First-principles data

| Crystal | Space group | System | Theory | Result |
|---|---|---|---|---|
| beta-NaFeO2-type zinc germanium dinitride | - | beryllium replacing zinc, 1 in 8 | PET-OMat-S (machine-learned potential) | substitutional energy -1.26 eV |
| orthorhombic KZrF5 (potassium zirconium fluoride) | No. 71 | (001) surface plane, 13.7 Å film | vdW-DF2 | calculated energy gap 6.03 eV |